DFT results

When hexagonal diamond tin is calculated with PBEsol (remark: without LO-TO splitting), the highest Γ-point phonon frequency is 188 1/cm. As measured, Sn (β-Sn, I41/amd) has a highest zone-centre phonon of 132.5 cm⁻¹ (Γ5 mode, neutron scattering).

We ran WC on HfZrC2 (P4/nmm) and found that its density of states N(E) averaged over approximately E_F ± 0.2 eV is 0.144 states/eV per atom.

When hexagonal hafnium diboride is calculated with LDA, the density of states N(E) averaged over approximately E_F ± 0.4 eV is 0.088 states/eV per atom.

We ran PBEsol on trigonal Li2ZrN2 (lithium zirconium nitride) (No. 164) and found that its frequency of the lowest Γ-point optical mode (negative values denote imaginary frequencies) is 213.0 1/cm, its lattice thermal conductivity (κ_xx + κ_yy + κ_zz)/3 at room temperature is 13.43 W/m·K, its phonon thermal conductivity perpendicular to the c-axis at room temperature is 16.45 W/m·K, its lattice thermal conductivity parallel to c (300 K) is 7.409 W/m·K and its isotropic average of the lattice thermal conductivity tensor at room temperature in the absence of isotopic disorder is 13.79 W/m·K.

When trigonal Al1 N2 Sc1 (No. 156) (-1.2% isotropic strain within the (0001) plane) is calculated with PET-OMAD-S (machine-learned potential), the volume per atom is 12.1 A^3/atom.

We ran HSE06 on tetragonal K1 Li1 Se1 (No. 129) (biaxially strained by +1.5% in the (110) plane, cell otherwise fixed) and found that its computed lowest direct bandgap is 3.540 eV.

When β-cobalt aluminide is calculated with LDA, the formation energy is -0.69 eV/atom. Experiment gives it a formation enthalpy of -113 kJ/mol, or -0.585 eV/atom.

When hexagonal Ti (titanium) (No. 191) (at a pressure of 12 GPa) is calculated with GFN1-xTB (tight binding) (remark: without LO-TO splitting), the highest Γ-point phonon frequency is 317 1/cm.

We ran PET-MAD-S 1.6 (machine-learned potential) on NbWMo2 (Fm-3m) and found that its bulk elastic modulus is 182 GPa.

When trigonal CdAs2O6 (cadmium metaarsenate) (No. 162) (uniaxial ε_[0001] = +2.25%, ε_⊥ = 0) is calculated with LDA, the computed lowest direct bandgap is 2.265 eV.

When rhombohedral Al1 B1 N2 (No. 166) is calculated with PBE0@PBE, the computed lowest direct bandgap is 5.502 eV.

When CuPt-ordered InAlP2 (R3m) is calculated with PET-MAD-S 1.6 (machine-learned potential), the lattice thermal conductivity (κ_xx + κ_yy + κ_zz)/3 at room temperature is 36.69 W/m·K, the phonon thermal conductivity perpendicular to the c-axis at room temperature is 41.42 W/m·K, the lattice thermal conductivity parallel to c (300 K) is 27.23 W/m·K and the isotropic average of the lattice thermal conductivity tensor at room temperature in the absence of isotopic disorder is 36.83 W/m·K.